{"compound": "HfZrO4 (HZO)", "space_group": "No. 7", "system": "Y–Ta complex (Y_Zr–Ta_Hf), polar orthorhombic phase, Hf and Zr in alternate (001) planes, charge -1, spin 1/2, about C1 symmetry, nucleus: Zr with 7 O at 2.05 to 2.25 Å, 3.46 Å from the atom with the most spin", "method": "PBEsol on HSE06 geometries", "remark": "not checked against measurements; the sign means little, as η is near 1", "e²qQ/h (⁹¹Zr) [MHz]": -15.9}